Computed values

Crystal, Symmetry, Case, Theory, Remark, Result
reactant complex of the gas-phase ligand exchange Hf(N(CH3)2)3Cp + AlCl3 → Hf(N(CH3)2)3Cl + AlCpCl2, -, multiplicity = 1, ωB97X-D3(BJ), -, Al–C separation for the bond created by the reaction 3.67 angstrom; Mayer bond index of the Al-C bond that the reaction creates 0.00
4H-SiC, -, "(Mg_{Si}–O_{C}) defect complex, 4H polytype, charge +1, spin 1/2, on the hexagonal site of C and the quasi-cubic site of Si, about C1 symmetry, nucleus: Mg with 3 C at 2.05 to 2.16 Å and 1 O at 2.09 Å, part of the defect, 2.16 Å from the atom with the most spin", PBEsol on HSE06 geometries, -, ²⁵Mg quadrupolar coupling constant CQ -14.3 MHz; Voronoi atomic spin population ρ 0.044 electrons
monoclinic ZrO2, P21/c, "Ga on Zr's site next to interstitial F, charge -1, spin 1/2, about C1 symmetry, nucleus: O with 3 Zr at 2.06 to 2.14 Å, 2.49 Å from the atom with the most spin", r²SCAN on HSE06 geometries, this charge is never the stable one; in a test radical the isotropic part was over 25% off the all-electron value, a_iso(¹⁷O) -9.04 MHz; A_dip(¹⁷O) (A∥ = A_iso + 2A_dip) -7.46 MHz
shorted capacitor of wurtzite Al0.67Sc0.33N (0001) on Mo(110) and under Ru(0001), -, "8 cation planes thick, ordered alloy with zigzag chains of the rarer cation, bcc Mo and hcp Ru strained to fit the film, abrupt single-domain model, polarized toward the top interface", r²SCAN+rVV10, not checked against measurements, "polarization along the film normal for the mid-film geometry at zero electric field, with respect to the layered hexagonal structure 109.8 μC/cm²; D at the film center 111.3 μC/cm²; out-of-plane strain at the film centre with respect to bulk constrained to the same in-plane lattice 0.4 %; avg. out-of-plane polar cation–anion offset (bulk) 0.50 angstrom"
bare Pt(111) surface, -, "ordered monolayer of the carboxylic acid C12H22O2 (R-COOH → RCOO* + ½ H2, R = undec-10-enyl), molecules packed at 4.28 per nm², 2 to a cell", rev-vdW-DF2, this kind of calculation missed its lab check; such tilts were far too large, average tail tilt angle from the surface normal 42.5 degrees
"Be and Ti co-doped wurtzite GaN (4.17% and 4.17% of cation sites, respectively)", -, "fully relaxed, single Ga44Be2Ti2N48 SQS", HSE06 on r²SCAN+rVV10 geometries, this method missed its lab check, computed band gap (counting any defect levels) 3.41 eV
the reaction Ni(CO)4(g) + Al(CH3)3(g) → NiAl(s) + 3/2 C2H6(g) + 4 CO(g), -, -, rev-vdW-DF2, "this method missed its lab check, putting depositions too far uphill", "electronic energy of reaction 0.59 eV; reaction free energy ΔG(T = 200 °C, pi = 1 bar for each gas) -1.39 eV; reaction free energy ΔG(T = 300 °C, pi = 1 bar for each gas) -1.79 eV; reaction free energy ΔG(T = 400 °C, pi = 1 bar for each gas) -2.18 eV"
amorphous Ga-Zn oxide (Ga:Zn = 5:1), -, "Ga atom (bonded to 4 O at 1.83 to 1.91 Å), defect-free, quenched sample 3", HSE06 on r²SCAN geometries, such values missed their lab check; a learned potential made the glass, nuclear quadrupole coupling constant C_Q of ⁷¹Ga 20.8 MHz